Calculated properties

Calculations on Lu6V6Cu16Al (I4/mmm, #139) with GGA-PBE yield a maximum site-projected spin moment of 1.750 Bohr magnetons.
Calculations on BiNiO3 (P4mm) with MACE-MPA-0 (machine-learned potential) yield a V/N of 12.2 A^3/atom.
Calculations on ZrVCoSi2 (I-4m2, #119) with GGA-PBEsol yield an enthalpy of formation of -0.62 eV per atom.
With LAK, we obtain for NbMo (R-3m, #166) a density of states within about 0.2 eV of the Fermi energy of 0.901 states/eV per atom, a Fermi-surface average of v_F of 5.885 10⁵ m/s and a structural energy difference relative to the Cmm2 form of 319.9 meV per atom.